Computed values

spin-polarised G0W0 from HSE06 (with PBEsol+U's spin-orbit coupling added) predicts that TiV2O4 (Cmmm, #65) (start: HSE06) has a HSE06+G0W0 band gap with spin-orbit coupling of 1.31 eV, an energy separation between spin-up and spin-down conduction band minima from one-shot GW on HSE06 with spin-orbit interaction of 0.00 eV and an E(lowest empty d) − E_CBM (G₀W₀/HSE06 + SOC) of 0.00 eV.